Calculated properties

With TASK on r²SCAN geometries, we obtain for rutile-phase GeO₂ (space group P42/mnm) with 6.25% of the Ge atoms replaced by Ti (2.2×10²¹ cm⁻³) (periodic array of neutral dopants, at the undoped r2SCAN lattice, no spin-orbit coupling) (remark: not checked against measurements) an average energy of the lowest Ti d-like level in the conduction band referenced to the VBM of 3.75 eV, a low-energy edge of the lowest titanium d level in the conduction band above the valence-band edge of 3.59 eV, an E_top − E_VBM of the lowest Ti d resonance in the conduction band of 3.87 eV, an occupancy of the lowest Ti d level in the conduction band of 0.0 % and a localisation on the Ti atom of the lowest Ti d band in the conduction band of 86 %.